Simulation summary

Ba2TaVN6 (Amm2) / DFT-PBEsol / highest zone-centre vibration of the computed cell 1181 cm⁻¹
Mg2B3 (C2/m) / MACE-MPA-0 (machine-learned potential) / highest zone-centre vibration of the computed cell 1199 cm⁻¹
tetragonal CoGa2Se4 (cobalt gallium selenide) (I-42m, #121), -1.5% isotropic strain within the (001) plane / DFT-PBEsol / highest zone-centre vibration of the computed cell 280.5 cm⁻¹ / largest spin moment on one atom 2.019 μB / energy relative to the unstrained cell 2.407 meV/atom / mean in-plane stress, positive in tension -1.157 GPa
orthorhombic Pd-Cd compound PdCd3 (Fmmm, #69) / PET-MAD-S 1.6 (machine-learned potential) / highest zone-centre vibration of the computed cell 169.1 cm⁻¹
tetragonal GaBN2 (P-4m2, #115) / hybrid DFT (HSE06) / highest zone-centre vibration of the computed cell 966.1 cm⁻¹
CaCl2-type RuO2 / MACE-MPA-0 (machine-learned potential) / highest zone-centre vibration of the computed cell 571.5 cm⁻¹
tetragonal ZnHgS2 (zinc mercury sulfide) (I-42d, #122) / hybrid DFT (HSE06) / highest zone-centre vibration of the computed cell 311.9 cm⁻¹
triclinic AgMnInS3 (silver manganese indium sulfide) (P1, #1), +1% isotropic strain within the (001) plane / DFT-PBEsol / highest zone-centre vibration of the computed cell 329.1 cm⁻¹ / largest spin moment on one atom 3.978 μB / energy relative to the unstrained cell 1.125 meV/atom / mean in-plane stress, positive in tension 0.806 GPa
Au2ZnCl4 (I-42m) / DFT-PBEsol / highest zone-centre vibration of the computed cell 287.3 cm⁻¹
monoclinic AgInTe2 (silver indium telluride) (C2, #5) / DFT (r2SCAN) / highest zone-centre vibration of the computed cell 173.4 cm⁻¹
triclinic LaY5Mo2O12 (lanthanum yttrium molybdenum oxide) (P1, #1) / DFT-PBEsol / highest zone-centre vibration of the computed cell 606.2 cm⁻¹ / largest spin moment on one atom 1.834 μB / energy of mixing from Y3MoO6 and La3MoO6 in the R-3 structure 5.885 meV/atom
tetragonal Be4Se3S (I4mm, #107) / HSE06+D3 / highest zone-centre vibration of the computed cell 664.1 cm⁻¹ / energy of mixing from BeSe and BeS in the P4/nmm structure 3.254 meV/atom